Simulation summary

Within OFR2, a neutral Sb vacancy (site 2 of 4) in In2Al5P3Sb4 [Cm] (42-atom cell, from the pure elements) (remark: doubtful: it includes the strain energy of another functional's geometry) is found to have a formation energy E_f of 3.4 eV.